1. GaAl2PBi2 [#44]: PET-MAD-S 1.6 (machine-learned potential) (remark: without LO-TO splitting) highest optical phonon frequency at Γ 407 cm-1